Relaxed structures from a DFT study of Ga on Al's site at the Al core of the 30° Shockley partial in AlSb (F-43m)

They can include metastable forms and reference structures, such as a clean host or a free molecule. Learned potentials proposed many of the starting structures, and made any amorphous part.

The defect in the dipole's cell (Al287GaSb288), relaxed in r2SCAN:
576
Lattice="23.3494 -21.4254 1.0394 22.1577 21.4254 -0.9375 0 0 17.4789" pbc="T T T"
Sb 13.612 10.251 -0.4
Al 16.155 11.132 -0.262
Al 31.294 11.138 -0.33
Sb 18.73 6.684 -0.211
Sb 26.31 6.668 -0.179
Al 21.26 7.564 -0.176
Al 28.825 7.553 -0.238
Sb 21.23 10.238 -0.19
Sb 28.79 10.225 -0.242
Al 23.755 11.123 -0.185
Sb 16.183 13.814 -0.234
Al 18.723 14.699 -0.156
Al 26.273 14.688 -0.18
Al 18.801 4.012 -0.139
Al 26.385 3.995 -0.118
Sb 23.755 13.798 -0.146
Sb 18.791 17.375 -0.063
Sb 26.299 17.364 -0.096
Al 24 0.433 0.04
Al 16.573 0.458 0.047
Al 21.33 18.283 -0.037
Sb 14.119 -0.488 0.136
Al 14.142 -3.17 0.299
Al 29.269 -3.119 0.253
Sb 31.912 -7.559 0.422
Sb 34.465 -3.908 0.416
Al 11.685 -6.869 0.5
Al 34.444 -6.612 0.524
Sb 11.712 -4.238 0.508
Sb 9.135 -7.632 0.642
Al 6.643 -3.151 0.772
Al 37.026 -3.064 0.91
Sb 6.698 -0.457 0.932
Al 4.249 0.487 1.044
Sb 44.9 -0.461 1.166
Al 42.401 0.448 1.232
Sb 4.609 3.143 1.32
Sb 37.195 -0.404 1.367
Al 7.177 4.013 1.394
Sb 7.238 6.693 1.495
Al 37.579 4.08 1.616
Sb 37.62 6.742 1.655
Al 9.789 7.55 1.702
Sb 12.44 3.075 1.826
Sb 35.072 3.259 1.809
Al 32.586 7.618 1.804
Sb 32.568 10.279 1.831
Al 12.344 11.174 1.761
Sb 14.911 6.684 1.868
Sb 30.094 6.678 1.938
Sb 17.43 10.247 1.936
Sb 10.437 -0.67 1.997
Al 14.968 4.006 1.952
Al 30.159 4.001 2.004
Sb 22.526 6.671 2.017
Al 17.448 7.57 1.96
Al 25.048 7.556 2.007
Sb 25.013 10.229 1.996
Al 19.964 11.13 1.993
Al 27.531 11.113 1.952
Sb 19.978 13.807 2.032
Sb 27.521 13.785 1.987
Al 22.506 14.698 2.049
Sb 32.741 -0.452 2.12
Sb 20.076 3.114 2.068
Sb 27.653 3.106 2.07
Al 22.599 3.998 2.081
Sb 22.56 17.375 2.142
Al 25.083 18.282 2.117
Sb 25.302 -0.46 2.219
Al 20.238 0.446 2.244
Al 27.813 0.434 2.181
Sb 17.731 -0.45 2.292
Al 12.822 0.448 2.253
Sb 20.401 -18.297 2.395
Al 22.92 -17.39 2.358
Sb 22.991 -14.715 2.441
Al 25.517 -13.821 2.448
Al 22.991 -6.693 2.448
Sb 22.93 -4.018 2.373
Al 17.878 -3.123 2.404
Al 25.45 -3.13 2.381
Al 17.973 -13.805 2.505
Sb 17.98 -11.134 2.531
Sb 25.54 -11.143 2.473
Al 28.074 -10.259 2.527
Al 20.498 -10.247 2.482
Sb 20.47 -7.575 2.466
Sb 28.072 -7.582 2.5
Al 15.42 -6.707 2.55
Sb 15.377 -4.032 2.499
Sb 30.564 -4.011 2.48
Al 33.091 -3.076 2.532
Al 30.605 -6.687 2.582
Al 10.4 -3.284 2.619
Al 35.056 0.719 2.618
Sb 33.166 -11.178 2.69
Al 12.936 -10.29 2.675
Sb 12.921 -7.626 2.71
Sb 35.716 -7.554 2.741
Al 7.873 -6.757 2.841
Sb 7.886 -4.092 2.905
Al 38.266 -6.7 2.98
Al 8.163 0.458 3.001
Sb 38.325 -4.021 3.07
Al 40.888 -3.143 3.17
Sb 3.081 -0.461 3.237
Al 0.588 0.458 3.301
Sb 41.152 -0.473 3.398
Al 38.655 0.4 3.503
Sb 8.501 3.084 3.563
Sb 38.803 3.102 3.75
Al 11.078 3.913 3.943
Sb 11.075 6.617 3.917
Al 36.367 7.61 3.861
Al 33.868 4.179 4.005
Sb 33.828 6.818 3.996
Al 13.609 7.555 4.029
Sb 13.612 10.25 3.972
Al 31.309 11.138 4.036
Al 28.833 7.566 4.128
Sb 28.797 10.238 4.126
Al 16.152 11.138 4.109
Sb 16.173 13.821 4.14
Sb 16.256 3.114 4.178
Sb 31.426 3.106 4.176
Al 18.792 4.002 4.235
Al 26.387 3.997 4.248
Sb 18.724 6.676 4.16
Sb 26.319 6.671 4.188
Al 21.255 7.56 4.195
Sb 21.231 10.236 4.179
Al 23.757 11.125 4.185
Sb 23.767 13.803 4.222
Al 18.714 14.7 4.219
Al 26.288 14.696 4.189
Al 31.52 0.41 4.329
Sb 23.875 3.108 4.275
Sb 18.772 17.376 4.319
Sb 26.342 17.376 4.27
Al 21.308 18.282 4.339
Sb 21.537 -0.455 4.416
Sb 29.02 -0.461 4.412
Al 16.408 0.45 4.445
Al 24.041 0.437 4.396
Sb 24.165 -18.289 4.538
Al 19.145 -17.399 4.597
Al 26.701 -17.382 4.551
Sb 26.779 -14.706 4.639
Al 21.731 -13.822 4.634
Sb 24.258 -7.58 4.643
Sb 19.15 -4.019 4.585
Sb 26.73 -4.023 4.589
Al 21.661 -3.127 4.55
Al 29.256 -3.123 4.631
Sb 13.879 -0.469 4.563
Sb 19.213 -14.719 4.673
Al 29.319 -13.822 4.709
Sb 21.749 -11.145 4.666
Sb 29.356 -11.14 4.727
Al 16.721 -10.255 4.728
Al 24.273 -10.255 4.659
Sb 16.698 -7.585 4.719
Al 19.209 -6.691 4.653
Al 26.787 -6.697 4.671
Al 14.099 -3.14 4.673
Sb 14.215 -11.16 4.826
Al 31.898 -10.251 4.848
Sb 31.916 -7.556 4.791
Sb 34.483 -3.906 4.781
Al 11.626 -6.696 4.877
Al 34.451 -6.611 4.89
Sb 11.591 -3.999 4.892
Sb 9.13 -7.619 5.011
Al 6.709 -3.156 5.137
Sb 6.976 -0.473 5.242
Al 35.115 0.718 5.234
Al 37.067 -3.098 5.259
Al 4.446 0.456 5.375
Sb 44.821 -0.461 5.561
Al 42.323 0.45 5.639
Sb 37.431 -0.472 5.715
Sb 4.639 3.129 5.678
Al 7.195 4.005 5.744
Sb 7.248 6.687 5.852
Al 37.606 4.082 5.955
Sb 37.629 6.743 6.025
Sb 35.116 3.235 6.133
Al 9.795 7.55 6.064
Al 12.343 11.176 6.13
Sb 12.399 3.048 6.218
Sb 14.899 6.665 6.242
Al 32.58 7.628 6.207
Sb 32.566 10.286 6.214
Al 14.946 3.982 6.331
Al 30.148 4.007 6.342
Sb 30.088 6.683 6.308
Al 17.439 7.559 6.33
Sb 17.426 10.238 6.302
Al 27.53 11.109 6.323
Sb 20.083 3.114 6.435
Sb 27.644 3.107 6.44
Al 22.604 3.999 6.45
Sb 22.529 6.671 6.385
Al 25.05 7.554 6.373
Sb 25.012 10.227 6.365
Al 19.962 11.124 6.361
Sb 19.982 13.801 6.396
Sb 27.516 13.779 6.363
Al 22.509 14.697 6.414
Sb 32.961 -0.392 6.472
Sb 22.568 17.374 6.5
Al 25.092 18.287 6.471
Sb 17.761 -0.456 6.593
Sb 25.27 -0.463 6.611
Al 20.261 0.446 6.576
Al 27.77 0.435 6.582
Al 22.907 -17.389 6.732
Sb 20.384 -18.296 6.77
Sb 22.986 -14.712 6.812
Al 25.513 -13.814 6.823
Sb 25.547 -11.137 6.849
Sb 20.468 -7.574 6.842
Al 22.988 -6.69 6.823
Sb 15.38 -4.038 6.84
Sb 22.925 -4.017 6.752
Sb 30.59 -3.988 6.844
Al 17.88 -3.127 6.758
Al 25.445 -3.132 6.755
Al 12.665 0.43 6.805
Al 17.978 -13.802 6.873
Sb 17.978 -11.132 6.907
Al 28.081 -10.251 6.902
Al 20.494 -10.247 6.857
Sb 28.082 -7.571 6.87
Al 15.426 -6.712 6.904
Al 30.617 -6.671 6.949
Al 33.122 -3.041 6.889
Al 12.936 -10.293 7.01
Sb 12.924 -7.631 7.005
Sb 33.166 -11.179 7.057
Sb 35.712 -7.552 7.114
Al 7.868 -6.768 7.22
Al 10.374 -3.28 7.194
Sb 7.864 -4.107 7.312
Al 38.259 -6.695 7.362
Sb 38.306 -4.014 7.468
Sb 3.126 -0.453 7.529
Al 40.866 -3.132 7.553
Al 0.627 0.459 7.616
Al 8.002 0.487 7.558
Sb 10.37 -0.662 7.81
Sb 41.057 -0.456 7.821
Al 38.552 0.475 7.963
Sb 8.462 3.115 7.954
Sb 38.786 3.149 8.135
Al 36.363 7.616 8.227
Al 11.055 3.928 8.325
Al 33.868 4.056 8.348
Sb 11.065 6.627 8.29
Sb 13.611 10.251 8.34
Sb 33.853 6.728 8.354
Al 13.604 7.558 8.399
Al 31.294 11.138 8.41
Sb 16.277 3.114 8.544
Sb 31.391 3.134 8.534
Sb 18.731 6.684 8.528
Al 28.825 7.553 8.502
Sb 21.23 10.238 8.549
Sb 28.79 10.225 8.498
Al 16.154 11.132 8.477
Sb 16.183 13.814 8.505
Al 31.607 0.471 8.616
Sb 23.871 3.105 8.648
Al 18.801 4.012 8.6
Al 26.385 3.996 8.621
Sb 26.31 6.668 8.561
Al 21.26 7.564 8.564
Al 23.755 11.123 8.554
Sb 23.755 13.798 8.593
Al 18.723 14.699 8.583
Al 26.273 14.688 8.56
Sb 26.299 17.364 8.643
Sb 29.099 -0.451 8.745
Sb 18.791 17.375 8.676
Al 21.33 18.283 8.703
Sb 21.489 -0.453 8.798
Al 24.001 0.434 8.779
Al 16.573 0.457 8.786
Sb 24.175 -18.289 8.897
Al 26.711 -17.387 8.908
Al 21.646 -3.124 8.923
Sb 14.118 -0.488 8.875
Al 19.145 -17.393 8.976
Sb 19.212 -14.715 9.046
Sb 26.784 -14.71 9
Al 21.731 -13.82 9.007
Sb 21.754 -11.143 9.036
Al 24.278 -10.253 9.035
Sb 24.265 -7.577 9.012
Al 19.195 -6.688 9.024
Al 26.794 -6.69 9.039
Sb 19.133 -4.014 8.957
Sb 26.741 -4.015 8.956
Al 14.142 -3.17 9.039
Al 29.27 -3.117 8.993
Al 29.326 -13.834 9.072
Sb 29.359 -11.148 9.096
Al 16.707 -10.255 9.1
Sb 16.68 -7.582 9.092
Sb 14.191 -11.139 9.197
Al 31.898 -10.255 9.217
Sb 31.911 -7.559 9.161
Al 11.685 -6.869 9.239
Sb 11.712 -4.238 9.247
Sb 34.465 -3.908 9.156
Al 34.444 -6.612 9.263
Sb 9.135 -7.632 9.381
Al 6.643 -3.15 9.512
Al 37.026 -3.064 9.65
Sb 6.697 -0.457 9.672
Al 4.249 0.487 9.784
Sb 44.9 -0.461 9.905
Al 42.401 0.448 9.971
Sb 37.194 -0.405 10.106
Sb 4.608 3.144 10.06
Al 7.176 4.013 10.134
Sb 7.237 6.693 10.235
Al 37.579 4.079 10.355
Sb 37.62 6.742 10.395
Al 9.789 7.55 10.441
Sb 35.072 3.259 10.549
Al 32.586 7.618 10.544
Al 12.343 11.174 10.501
Sb 12.44 3.075 10.565
Sb 14.911 6.684 10.607
Sb 32.568 10.279 10.57
Sb 10.437 -0.67 10.736
Al 14.968 4.006 10.692
Al 30.159 4.001 10.744
Sb 30.094 6.678 10.678
Al 17.448 7.57 10.699
Al 25.048 7.556 10.746
Sb 17.43 10.247 10.675
Sb 25.013 10.229 10.735
Al 19.964 11.13 10.732
Al 27.531 11.113 10.691
Sb 27.521 13.785 10.726
Sb 20.076 3.114 10.808
Sb 27.653 3.107 10.809
Al 22.599 3.998 10.821
Sb 22.526 6.671 10.757
Sb 19.978 13.807 10.771
Al 22.506 14.698 10.789
Sb 32.741 -0.452 10.859
Al 27.813 0.434 10.92
Sb 22.56 17.375 10.881
Al 25.083 18.282 10.856
Sb 25.302 -0.459 10.959
Sb 17.731 -0.45 11.032
Al 12.822 0.448 10.992
Al 20.238 0.446 10.984
Sb 20.401 -18.297 11.135
Al 22.92 -17.39 11.098
Sb 22.929 -4.015 11.115
Al 17.878 -3.122 11.143
Al 25.451 -3.129 11.12
Sb 22.992 -14.714 11.18
Al 17.972 -13.805 11.245
Al 25.519 -13.823 11.192
Sb 25.546 -11.146 11.224
Al 20.493 -10.248 11.223
Sb 20.47 -7.575 11.205
Sb 28.072 -7.582 11.24
Al 22.99 -6.688 11.188
Sb 15.377 -4.032 11.238
Sb 30.565 -4.01 11.22
Sb 17.977 -11.134 11.272
Al 28.078 -10.26 11.27
Al 15.42 -6.707 11.289
Al 30.605 -6.687 11.321
Al 33.091 -3.076 11.272
Sb 33.164 -11.178 11.43
Al 12.936 -10.29 11.415
Sb 12.921 -7.626 11.45
Al 10.4 -3.284 11.359
Al 35.056 0.719 11.358
Sb 35.716 -7.554 11.48
Al 7.873 -6.757 11.581
Sb 7.886 -4.092 11.645
Al 38.266 -6.7 11.72
Al 8.163 0.458 11.741
Sb 38.325 -4.021 11.809
Al 40.887 -3.143 11.909
Sb 3.081 -0.461 11.977
Al 0.588 0.458 12.04
Sb 41.152 -0.473 12.137
Al 38.655 0.4 12.242
Sb 8.501 3.084 12.302
Sb 38.803 3.102 12.49
Al 36.367 7.61 12.6
Al 11.078 3.913 12.682
Al 33.869 4.179 12.745
Sb 11.075 6.617 12.656
Sb 33.828 6.818 12.735
Sb 13.612 10.25 12.711
Al 13.609 7.555 12.769
Al 16.152 11.138 12.849
Al 31.309 11.138 12.776
Sb 16.256 3.114 12.918
Sb 31.426 3.106 12.916
Sb 18.724 6.676 12.899
Sb 26.319 6.671 12.928
Al 21.255 7.56 12.935
Al 28.833 7.566 12.867
Sb 21.231 10.236 12.918
Sb 28.797 10.238 12.866
Al 23.757 11.125 12.924
Sb 16.173 13.821 12.88
Al 26.288 14.696 12.928
Sb 23.875 3.108 13.014
Al 18.792 4.002 12.974
Al 26.387 3.997 12.988
Sb 23.767 13.803 12.961
Al 18.714 14.7 12.959
Sb 26.342 17.376 13.009
Al 24.04 0.438 13.135
Al 31.52 0.41 13.069
Sb 18.772 17.376 13.058
Al 21.308 18.281 13.079
Sb 21.537 -0.455 13.156
Sb 29.02 -0.461 13.151
Al 16.408 0.45 13.184
Sb 24.165 -18.289 13.277
Al 19.146 -17.399 13.336
Al 26.7 -17.383 13.292
Sb 19.15 -4.019 13.324
Sb 26.73 -4.023 13.328
Al 21.661 -3.126 13.292
Sb 13.879 -0.469 13.302
Sb 19.213 -14.719 13.413
Sb 26.779 -14.706 13.382
Al 21.731 -13.822 13.374
Al 29.319 -13.823 13.449
Sb 21.75 -11.145 13.405
Al 24.273 -10.254 13.407
Sb 24.258 -7.58 13.382
Al 19.209 -6.691 13.392
Al 26.787 -6.697 13.41
Al 14.099 -3.14 13.413
Al 29.256 -3.123 13.37
Sb 29.356 -11.14 13.47
Al 16.722 -10.255 13.47
Sb 16.698 -7.585 13.458
Sb 31.916 -7.556 13.53
Sb 34.483 -3.906 13.52
Sb 14.215 -11.16 13.567
Al 31.898 -10.251 13.589
Al 11.626 -6.696 13.617
Al 34.451 -6.611 13.63
Sb 11.591 -3.999 13.631
Sb 9.13 -7.619 13.75
Al 6.709 -3.156 13.876
Al 37.067 -3.098 13.998
Sb 6.976 -0.473 13.981
Al 35.116 0.718 13.973
Al 4.447 0.455 14.115
Sb 44.821 -0.461 14.301
Al 42.323 0.45 14.378
Sb 4.639 3.128 14.418
Sb 37.431 -0.472 14.454
Al 7.195 4.004 14.483
Sb 7.249 6.687 14.591
Al 37.606 4.082 14.695
Sb 37.629 6.744 14.764
Al 9.795 7.55 14.804
Sb 35.116 3.235 14.873
Al 32.579 7.628 14.947
Al 12.344 11.176 14.87
Sb 12.399 3.049 14.958
Sb 14.899 6.665 14.982
Sb 30.088 6.683 15.047
Sb 17.427 10.238 15.042
Sb 32.565 10.286 14.954
Al 14.946 3.982 15.071
Al 30.148 4.007 15.081
Sb 22.529 6.671 15.124
Al 17.439 7.559 15.069
Al 25.05 7.554 15.113
Sb 25.012 10.227 15.104
Al 19.962 11.124 15.1
Al 27.53 11.108 15.062
Sb 19.982 13.801 15.136
Sb 27.516 13.779 15.102
Sb 32.961 -0.392 15.212
Sb 20.083 3.115 15.175
Sb 27.644 3.107 15.179
Al 22.604 3.999 15.189
Al 22.509 14.697 15.153
Sb 22.568 17.374 15.239
Al 25.092 18.286 15.21
Sb 17.761 -0.456 15.333
Al 20.261 0.446 15.316
Al 27.77 0.434 15.322
Sb 25.27 -0.463 15.351
Sb 20.384 -18.295 15.509
Al 22.908 -17.389 15.472
Sb 22.925 -4.02 15.492
Al 17.88 -3.127 15.497
Al 25.445 -3.132 15.494
Al 12.665 0.43 15.545
Sb 22.986 -14.713 15.552
Al 17.979 -13.802 15.613
Al 25.511 -13.812 15.566
Sb 17.982 -11.132 15.649
Sb 25.543 -11.134 15.599
Al 28.078 -10.25 15.645
Al 20.499 -10.246 15.597
Sb 20.468 -7.574 15.581
Sb 28.082 -7.571 15.609
Al 15.426 -6.711 15.644
Al 22.989 -6.695 15.563
Sb 15.38 -4.038 15.579
Sb 30.59 -3.988 15.584
Al 33.122 -3.041 15.629
Al 12.935 -10.293 15.75
Sb 12.924 -7.631 15.744
Al 30.618 -6.671 15.688
Sb 33.167 -11.179 15.797
Sb 35.712 -7.552 15.853
Al 10.374 -3.28 15.934
Al 7.868 -6.768 15.96
Al 38.259 -6.695 16.101
Sb 7.864 -4.107 16.052
Sb 38.306 -4.014 16.208
Al 40.866 -3.132 16.292
Sb 3.126 -0.454 16.269
Al 8.003 0.486 16.297
Al 0.627 0.459 16.355
Sb 10.37 -0.662 16.55
Sb 41.058 -0.456 16.56
Al 38.552 0.476 16.703
Sb 8.463 3.115 16.693
Sb 38.787 3.15 16.875
Sb 11.065 6.627 17.029
Al 36.363 7.616 16.967
Al 11.056 3.928 17.065
Al 33.867 4.056 17.087
Sb 33.853 6.728 17.093
Al 13.605 7.558 17.139
Sb 16.277 3.114 17.284
Sb 31.391 3.133 17.273
Al 31.606 0.47 17.355
Sb 23.871 3.105 17.387
Sb 21.489 -0.453 17.538
Sb 29.098 -0.452 17.485
Sb 24.175 -18.29 17.637
Al 26.711 -17.388 17.647
Al 19.146 -17.391 17.715
Sb 26.785 -14.712 17.739
Al 21.735 -13.817 17.746
Sb 19.133 -4.014 17.696
Sb 26.739 -4.018 17.695
Al 21.647 -3.125 17.662
Sb 19.215 -14.712 17.786
Al 29.326 -13.834 17.811
Sb 21.764 -11.139 17.775
Sb 29.36 -11.149 17.835
Al 16.708 -10.255 17.84
Ga 24.278 -10.253 17.774
Sb 16.68 -7.582 17.832
Sb 24.266 -7.588 17.752
Al 19.195 -6.689 17.764
Al 26.793 -6.695 17.778
Sb 14.192 -11.139 17.936
Al 31.899 -10.254 17.957
